Calculated properties

According to r²SCAN, ordered Cr-for-W substitution (1 per 16 W sites) in wolfram [Im-3m] (neutral W15Cr supercell, space group Pm-3m, uniaxial tension along [100], transverse stresses relaxed) (remark: run without spin, though a magnetic state lies lower at the highest stress) has an elastic strain energy per atom under a tensile strain of 1% of 2.0 meV per atom, an elastic strain energy per atom under a tensile strain of 2.5% of 12.4 meV per atom, an elastic strain energy per atom under a tensile strain of 5% of 46.9 meV per atom, an elastic strain energy per atom under a tensile strain of 7.5% of 99.3 meV per atom, an elastic strain energy per atom under a tensile strain of 10% of 163.9 meV per atom and an elastic strain energy per atom under a tensile strain of 12.5% of 233.8 meV per atom.

According to r2SCAN+rVV10, a surface Ta atom (bonded to 10 Ta, and to C of the adsorbate; 0.1 Å above the adsorbate-free surface's top heavy atom; one of 3 alike) beside reacted InMe3 (split into CH3In (on Ta) and 2 × CH3 (on Ta)) on adsorbate-free Ta(110) (θ = 0.81 nm⁻²) (remark: other products may be lower) has a Ta-Ta bond length (min) of 2.82 Å, an upper end of the Ta–Ta bond-length range of 3.30 Å and a Ta–C bond length to the adsorbate of 2.40 Å.

At the r2SCAN+rVV10 level, the HCOOH/monoclinic HfO2(001) adsorption system, bare surface (adsorbed without dissociation, 0.95/nm²) (remark: the surface is metastable, as it has a lower form; at best metastable, as a reacted form is lower in r2SCAN+rVV10; a bond of the surface opens) shows a shortest adsorbate–surface O–Hf distance of 1.99 Å, a shortest adsorbate–surface C–O distance of 1.40 Å, a d_min(H···O) of O-H···O hydrogen bonds, adsorbate H to acceptor of 2.18 Å, a maximum change in C–O bond length upon adsorption of 0.141 Å, a maximum change in O–H bond length upon adsorption of 0.008 Å and a maximum change in C–H bond length upon adsorption of -0.005 Å.

According to r²SCAN, an O atom (bonded to 2 In and 2 Ga; 3.31 Å from the defect) at an O vacancy (charge 0; the missing O was bonded to 2 In and 1 Ga; nearest metals In at 1.9 Å, In at 2.1 Å, Ga at 2.1 Å, In at 3.4 Å and In at 3.5 Å) in amorphous oxide of In and Ga in the atomic ratio 3:1 (remark: not checked against measurements; a learned potential made the glass; it may ionize in a larger cell; with the core hole its sign may differ) has an initial-state chemical shift of the O 1s binding energy from its mean in the defect-free film of 0.50 eV and an initial-state oxygen 1s core-electron binding energy minus that of the same atom without the defect of 0.00 eV.

According to LAK on r2SCAN geometries, an O atom (bonded to 1 Ga and 3 Zn; 3.05 Å from the defect) at an O vacancy holding one H (charge +1; as H on metal; the missing O was bonded to 1 In and 3 Zn; nearest metals Zn at 1.8 Å, Zn at 1.8 Å, Zn at 2.0 Å, In at 2.4 Å and Ga at 3.6 Å) in amorphous In-Ga-Zn-O (In:Ga:Zn = 1:1:4) (remark: such values missed their lab check; a learned potential made the glass) has a ¹⁷O C_Q of -2.12 MHz.

According to RPBE, a single Mn adatom at an A step (with a square microfacet) of Ti(0001) (remark: the same calculation in r2SCAN+rVV10 missed its lab check on metal adatoms; the adatom is metastable, as it's lower once it enters or rearranges the surface; functionals disagree on its spin) has an adsorption energy at the base of the step, with respect to an isolated atom (negative means binding) of -3.198 eV.

According to ωB97M-V/SMD//B3LYP-D4, the fifth transition state in the aqueous cleavage of the Si-Ge bond of SiF3-Ge(GeH3)3 (a cluster model of SiGe) by F⁻ (3 further explicit waters, etchant at 1 mol/L, associative path; at this point: H transfer) has an IAO partial charge of the central Si of 2.05 e and a charge of the departing Ge atom in the intrinsic atomic orbital basis of -0.30 e.

According to rev-vdW-DF2, gaseous Pb(C13H22NS2)2 (C13H22NS2 has SMILES S=C([S-])N(C1CCCCC1)C1CCCCC1) (from the crystal with space group P21/c, 4 formula units per primitive cell) has an electric dipole moment of 4.93 D and an average Pb-S bond distance of 2.786 Å.